Computed values

compound  space group  system  theory  remark  result
Br₃ClI₂Rb₂Te  Cm, no. 8  -  GGA-PBEsol  -  polycrystalline longitudinal sound velocity 1.997 km s⁻¹; aggregate shear-wave velocity V_S 1.047 km s⁻¹; θ_D from elastic constants 105.2 K
Ti2V2W3  R-3m  (10-11) surface, 7.5 Å film  r²SCAN  -  magnetic moment 0.62 μ_B/atom
Cd₂MgSSe₂  P3m1, no. 156  Bi_Se center (next to 3 Cd and 3 Mg), site fraction 1/18  HSE  doubtful  net spin magnetization integrated over the cell 1 Bohr magnetons
(0 0 1)-oriented CuKS surface  Pnma, no. 62  12.4 Å slab  HSE  -  ⟨d_NN⟩ 2.460 Å; film thickness (nucleus to nucleus) 11.76 Å; shortest interatomic distance 2.124 Å
Ni₅Se₂Si  I4/mmm, no. 139  -  rev-vdW-DF2  -  D(E) averaged from about 0.4 eV below to about 0.4 eV above E_F 0.583 states/eV per atom
LaTe₃Zr  C2/m, no. 12  W_Zr center, site fraction 1/6  r²SCAN  -  ΔE_sub 3.16 eV
NiO₅Ti₂  Cmcm, no. 63  P_O center (next to 1 Ni and 3 Ti), site fraction 1/30  HSE  -  calculated largest energy gap near the Fermi level 1.897 eV; calculated E_LUMO − E_HOMO 1.897 eV; net spin magnetization integrated over the cell 11 Bohr magnetons; maximum local spin moment 1.726 Bohr magnetons
C₂MoN₂Zr₃  Cm, no. 8  -  r2SCAN+SOC  doubtful: it includes the strain energy of another functional's geometry  ΔE_f -1.20 eV per atom
CoCu₄  -  (0001) thin film, parent-cubic {111} orientation, with a thickness of about 10 Å  WC  -  magnetic moment 0.30 μ_B/atom
gamma-InSe  R3m  Cr substituting for Se (site 2 of 2), 1 in 14  r2SCAN+rVV10  -  net spin magnetization integrated over the cell 4 Bohr magnetons; maximum local spin moment 4.122 Bohr magnetons
(0 0 1)-oriented AlMo₄S₈ surface  I4̄m2, no. 119  4.8 Å slab  GGA-PBEsol  -  surface energy σ 0.56 J m-2
Br₃InTl  R3, no. 146  Pb_In center (site 2 of 2), site fraction 1/6  AM05  doubtful: it includes the strain energy of another functional's geometry  ΔE_sub 0.10 eV
(112̄0)-oriented BiC₂InNb₄ surface  P6̄m2, no. 187  4.9 Å slab  r²SCAN  -  D(E) averaged from about 0.2 eV below to about 0.2 eV above E_F 0.589 states/eV per atom
(1 0 0)-oriented AgHfNb surface  P4/nmm, no. 129  5.1 Å slab  GGA-PBEsol  -  D(E) averaged from about 0.2 eV below to about 0.2 eV above E_F 0.929 states/eV per atom
RbSe₃  P1̄, no. 2  -  PET-OMat-S (machine-learned potential)  -  volume per atom 35.6 Å^3/atom
(1 1 0)-oriented Br₂I₂In₂Sn surface  C2/m, no. 12  12.4 Å slab  HSE  -  calculated direct gap E_g,dir 2.472 eV
CuAl2O4  Fddd  -  GGA-PBEsol  -  D(E) averaged from about 0.4 eV below to about 0.4 eV above E_F 0.485 states/eV per atom; spin polarization near the Fermi level -70.14 %; maximum local spin moment 0.632 Bohr magnetons
CFe₂LaSi₂Y  Cm, no. 8  -  GGA-PBEsol  -  ΔE_f -0.69 eV per atom
W5MoN6  P3m1  Ta substituting for W (site 5 of 5), 1 in 20  SG4  -  D(E) averaged from about 0.4 eV below to about 0.4 eV above E_F 0.670 states/eV per atom
(1 0 1)-oriented MoZr₅ surface  P4/mmm, no. 123  9.5 Å slab  LDA  -  D(E) averaged from about 0.2 eV below to about 0.2 eV above E_F 1.523 states/eV per atom
MoRh₂Zr₃  P3̄m1, no. 164  Au_Rh center (site 1 of 3), site fraction 1/12  vdW-DF-cx  -  D(E) averaged from about 0.4 eV below to about 0.4 eV above E_F 0.625 states/eV per atom
delafossite CuO₂Y  R3̄m, no. 166  Nb_Cu center, x_Nb = 14.3%  MS1  -  net spin magnetization integrated over the cell 1.999 Bohr magnetons
Ag5BiTe6  C2/m  -  GGA-PBEsol  -  D(E) averaged from about 0.4 eV below to about 0.4 eV above E_F 0.516 states/eV per atom; polycrystalline shear modulus in the Voigt-Reuss-Hill approximation 21.86 GPa; isotropic Young's modulus in the Voigt–Reuss–Hill (VRH) scheme 59.31 GPa; Hill-averaged Poisson ratio 0.357; polycrystalline longitudinal sound velocity 3.420 km s⁻¹; aggregate shear-wave velocity V_S 1.614 km s⁻¹
(1 0 0)-oriented LaOSn surface  P4/nmm, no. 129  10.1 Å slab  HSEsol  doubtful  vacuum work function 2.85 eV